Calculated properties

Compound & Space group & Case & Functional & Work function Φ [eV] \\
\hline
Nb4Co4Si7 & I4/mmm & (101) surface, ending in NbSi2 (out of NbSi3) over 2 Co & r2SCAN & 4.60 \\
Tm-Ni-Al compound TmNi2Al3 & P6/mmm & (0001) surface, TmNi6Al3 termination above Tm2Al6 & r2SCAN & 4.46 \\
LaMg11Ag & C2/m & (110) surface, ending in LaMg4 over Mg & r2SCAN & 3.50 \\
C1 N3 Ti4 & R-3m & (01-18) surface, C1 N3 Ti4 termination above C1 N3 Ti4 & r2SCAN & 3.04 \\
NbNiGe & Pnma & (100) surface, ending in Nb over Ni & r2SCAN & 3.44 \\
Mg-Pd-In compound Mg2PdIn & P4/mmm & (001) surface, Mg termination above Pd & r2SCAN & 3.24 \\
Sc-Pt-Zn-Ga compound Sc4PtZn2Ga & R-3m & (10-11) surface, Sc termination above Zn, Sc and Pt & r2SCAN & 3.36 \\
NdFe4Sb12 skutterudite & - & (100) surface, 4 Sb termination above 4 Fe & r2SCAN & 4.68 \\
tantalum rhodium phosphide (TaRhP) & Pnma & (100) surface, Ta termination above Rh & r2SCAN & 3.89 \\
Ag2CuSnSe4 & I-4 & (101) surface, ending in Se over Ag, Se and Sn & r2SCAN+rVV10 & 5.88 \\
Gd-Ni-In compound GdNiIn2 & Cmcm & (100) surface, GdNiIn2 termination above GdNiIn2 & r2SCAN & 4.05 \\
half-Heusler MgAuSn & - & (100) surface, Au termination above MgSn & r2SCAN & 4.21 \\
Sr-Zn-In compound Sr3Zn2In4 & C2/m & (100) surface, Sr termination above In & r2SCAN & 2.10 \\
strontium tantalum oxide (Sr3Ta4O12) & Im-3 & (110) surface, a half-occupied layer of O termination above SrTa2O2, 4 O and Sr2Ta2O2 & r2SCAN & 3.63 \\
neodymium osmium boride (NdOs4B4) & P42/n & (110) surface, B termination above Os & r2SCAN & 5.23 \\
magnesium nickel carbide (MgNi3C) & Pm-3m & (110) surface, a half-occupied layer of Ni termination above MgNiC & r2SCAN & 4.43 \\